DFT results

compound, symmetry, system, method, remark, result, measured
rhombohedral La2Co2Si, "R-3m, #166", "neutral V(La) center, calculated in a cell of 35 atoms", r²SCAN, -, average outward breathing displacement of the defect's nearest neighbours -0.026 Å; greatest distance moved by any host atom 0.421 Å, -
Rh4Ni, Immm, "(001) surface, 6.6 Å film", r²SCAN, doubtful, workfunction 4.8 eV, -
tetragonal CaRhSb2(101) surface, "P4/nmm, #129", film 7.9 angstroms in thickness, WC, doubtful, electronic density of states near the Fermi level (within about 0.2 eV) 0.262 states/eV per atom, -
HfZrS2Te2, Cm, "sheet, 1 layer", rVV10, -, workfunction 5.1 eV, -
Ti4AgC3, P63/mmc, -, GGA-PBEsol, -, elastic stiffness coefficient c33 307.3 GPa; elastic stiffness coefficient c44 59.91 GPa; Poisson's ratio ν_H in the Hill approximation 0.275, -
trigonal SrAg2Te2(11-20) surface, "P-3m1, #164", film 11.6 angstroms in thickness, GGA-PBEsol, -, surface energy per unit area 0.4 J m-2, -
cubic MoO2, "Fm-3m, #225", -, r2SCAN+D3(BJ)-ATM, -, ΔE_f -2.0 eV/atom, MoO2 (P21/c): formation enthalpy = -140 kcal/mol
hexagonal VS, "P-6m2, #187", "In(V) center, on 1 of 18 sublattice sites", PBEsol+DMFT, -, largest screened d-shell local moment in the paramagnetic phase 0.410 μB; largest instantaneous d-shell magnetic moment 1.961 μB, -